{"compound": "Al on In's site with added H near the interface of amorphous HfO2 on amorphous In2O3", "system": "0.3 Å into the amorphous In2O3 from interface 1", "method": "r2SCAN", "remark": "one site in one model; shallow levels aren't counted", "stable charge across the gap of amorphous In2O3 [e]": 1}